First-principles data

Formula	System	Theory	Remark	Result
Si vacancy near the interface in a HfO2/SiO2/Si(001) stack	interface 1 (upper (001) face of Si, against SiO2), 1.7 Å into the Si, site coordinated by 4 Si, E_F at VBM of Si, Si reference	HSE06	one site in one model; the defect moves or rebonds away from this site; not checked against measurements	formation energy, charge state +2 3.18 eV
additional Si adatom on Ru(0001) already carrying 11.8 Si atoms/nm²	supercell area of 1.02 nm²	r2SCAN+rVV10//rev-vdW-DF2	the same calculation in rev-vdW-DF2 missed its lab check on clean surfaces; the layer has a lower arrangement that the search missed	formation energy referenced to gas-phase SiH4 and H2 -0.89 eV; change in adsorbate binding energy from the clean surface (positive = weakened, negative = strengthened) 0.41 eV
atomic Ti coadsorbed with a pre-existing Al(CH3) adlayer (5.7 nm⁻²) on Al-terminated Al3Ti(110)	supercell area of 1.4 nm²	optB88-vdW//rev-vdW-DF2	the same calculation in rev-vdW-DF2 missed its lab check on clean surfaces; the layer rearranges into a lower form than its reference; the search may have missed a lower arrangement of the layer	E_f vs. bulk Ti -0.10 eV; change in adsorbate binding energy from the clean surface (positive = weakened, negative = strengthened) -0.89 eV
N_O point defect close to the interface of amorphous Al2O3 on amorphous InGaZnO4	2.6 Å into the amorphous Al2O3 from interface 2, at a site bonded to 2 Al, Fermi level at the VBM of amorphous InGaZnO4, against N2 molecules and O2 molecules	HSE06	one site in one model; includes a wider rearrangement of the stack; an unsure charge correction; its depth differs with its charge; not checked against measurements	formation energy, charge state +5 -2.50 eV
a C vacancy near the interface of SiO2 on 4H-SiC(1-100)	0.2 Å into the 4H-SiC from interface 1, at a site bonded to 1 O + 3 Si, Fermi level at the VBM of 4H-SiC, against graphite	HISS	one site in one model; the defect moves or rebonds away from this site; its rebonding leaves an atom further out short of a bond; not converged with the cell's size; not checked against measurements	formation energy, charge state -2 6.45 eV
interstitial hydrogen near the interface of a HfO2 layer on In-terminated InAs(001)	1.8 Å into the InAs from interface 1, the upper cation-terminated (001) face of InAs against HfO2, bonded to 1 O at charge +1, bonded to 1 In at charge -1, Fermi level at the VBM of InAs, against H2 molecules	HISS	one site in one model; not checked against measurements	formation energy, charge state 0 1.50 eV; formation energy, charge state -1 1.93 eV
P on Si's site near the interface of SiO2 on Si(001) (model 3)	1.5 Å into the amorphous SiO2 from interface 2, at a site bonded to 4 O, Fermi level at the VBM of Si, against black P and Si	HSE06	one site in one model; includes a wider rearrangement of the stack; not converged with the cell's size; not checked against measurements	formation energy, charge state -1 5.76 eV
interstitial H defect in the near-interface region of an amorphous Al2O3/bixbyite In2O3(001) stack	0.4 Å into the amorphous Al2O3 from interface 2, bonded to 1 O at charge +1, bonded to 1 In at charge -1, Fermi level at the VBM of bixbyite In2O3, against H2 molecules	HISS	one site in one model; not checked against measurements	formation energy, charge state +1 -4.08 eV; formation energy, charge state -1 5.52 eV
SiOC(CH3)(CHC(CH3)(O)) adsorbate on the Co/Si-terminated (110) surface of CoSi2	-	rev-vdW-DF2	this method missed its lab check	E_f (vs. CH4(g), H2O(g), SiH4(g), H2(g)) 3.58 eV
interstitial fluorine near the interface between amorphous HfO2 and the underlying amorphous InGaZn4O7	4.6 Å into the amorphous HfO2 from interface 1, bonded to 2 Hf at charge +1, bonded to 3 Hf at charge -1, Fermi level at the VBM of amorphous InGaZn4O7, against F2 molecules	HISS	one site in one model; includes a wider rearrangement of the stack; its depth differs with its charge; not checked against measurements	formation energy, charge state +1 -3.63 eV
O vacancy near the interface of SiO2 on Si0.25Ge0.75(001) at its own lattice constant	interface 1, 1.5 Å into a-SiO2, site CN = 2 (Si), ε_F at VBM of Si0.25Ge0.75, μ set by the O2 molecule	HISS	one site in one model; not checked against measurements	formation energy, charge state +1 6.75 eV; formation energy, charge state 0 4.93 eV
CH3CH2CH2C(ads) on Ni2Al3(10-11) with Al termination	-	optB88-vdW//rev-vdW-DF2	the same calculation in rev-vdW-DF2 missed its lab check	formation energy referenced to gas-phase CH4 and H2 1.96 eV
substitutional F on the O site in amorphous Ga-Zn-O (Ga:Zn = 1:2)	on a fourfold O site with Ga (1.89, 1.95 Å) and Zn (2.09, 2.15 Å) neighbors in the pristine host, Fermi energy at the conduction band edge, with respect to ½F2 and ½O2	DD-PBE0	a learned potential made the glass; not checked against measurements; one site in one model; may include the glass's own relaxation	formation energy of the defect in the +1 charge state 0.18 eV; formation energy of the defect in the -1 charge state -0.51 eV
OH* on CH2CHCH2-precovered Mo(321), 2.7 CH2CHCH2 nm⁻²	supercell area of 1.11 nm²	optB88-vdW//rev-vdW-DF2	the same calculation in rev-vdW-DF2 missed its lab check on clean surfaces	formation energy referenced to gas-phase H2O and H2 -1.58 eV; change in adsorbate binding energy from the clean surface (positive = weakened, negative = strengthened) 0.28 eV
atomic H adsorbed on Si-terminated tetragonal MoSi2(112) precovered with 6.5 CH3 per nm²	1.24 nm² cell	RPBE//rev-vdW-DF2	the same calculation in rev-vdW-DF2 missed its lab check on clean surfaces; the surface itself rearranges; an adsorbed state may be short-lived; the layer has a lower arrangement that the search missed; may include a further rebuilding of the surface	ΔE_f (vs. H2(g)) -0.24 eV; change in adsorbate binding energy from the clean surface (positive = weakened, negative = strengthened) 0.23 eV
Ir(CO)2 adsorbed on Si-terminated IrSi(011) (axes b < a < c) precovered with 15.3 Si per nm²	1.57 nm² cell	RPBE//rev-vdW-DF2	the same calculation in rev-vdW-DF2 missed its lab check on clean surfaces; the surface itself rearranges; the layer rearranges into a lower form than its reference; an adsorbed state may be short-lived; the layer is metastable	formation energy relative to Ir(s), CH4(g), H2O(g) and H2(g) 2.37 eV; change in adsorbate binding energy from the clean surface (positive = weakened, negative = strengthened) -0.34 eV